rocksalt MnO [Fm-3m], u: 6.8, double counting: following, kelvin: 600 | PBEsol+DMFT at 600 K with U = 6.8 eV | smaller of the magnetic-ion shares of the valence and conduction band edge states in DMFT, taken as 0 when no gap exists or a wide band sets it 0.0 %
Ac2NiTcO6 [P4/mmm], j: 0.93, double counting: following, kelvin: 600 | PBEsol+DMFT at 600 K with J = 0.93 eV and no U on the anions | smaller of the magnetic-ion shares of the valence and conduction band edge states in DMFT, taken as 0 when no gap exists or a wide band sets it 2 %